Computed values

Q: What does DFT (r2SCAN) give for trigonal Sm2O2(CN2) in P-3m1?
A: The N 2p electron count per atom (filled states) is 3.9 and the occupied N 2p band centre relative to the VBM is -2.82 eV.

Q: What does r2SCAN shifted to the HSE06 gap give for orthorhombic sodium uranium sulfide (Na3US4) in Cmmm?
A: The computed absorption edge offset above E_g is 0.50 eV, the photon energy at which the direct absorption coefficient reaches 10 μm⁻¹ is 3.32 eV, the α_direct at λ = 589 nm is 0.00 per μm and the photovoltaic efficiency limit of a 0.5 μm film from direct optical transitions is 5.8 %.

Q: What does DFT (r2SCAN) give for orthorhombic lanthanum yttrium silicide (LaYSi3) in Cmcm?
A: The mean atomic volume is 21.6 Å³/atom.

Q: What does DFT (r2SCAN) give for monoclinic intermetallic YNiAu in C2/m?
A: The plasma frequency ω_p is 3.80 eV, the root-mean-square Fermi velocity is 3.85 ×10⁵ m/s, the resistivity–mean free path product (ρλ) is 14.2 ×10⁻¹⁶ Ω m², the smallest intraband plasma frequency is 2.77 eV, the Drude plasma energy (maximum over directions) is 4.41 eV and the ρ × λ (best axis) is 10.6 ×10⁻¹⁶ Ω m².